Calculated properties

We ran r2SCAN meta-GGA on Mo₂RhNi (#47) (remark: without LO-TO splitting) and found that its ω_max(Γ) is 243 1/cm.

We ran PET-OMAD-S (machine-learned potential) on RbScSe₂ (#164) (remark: without LO-TO splitting) and found that its ω_max(Γ) is 274 1/cm.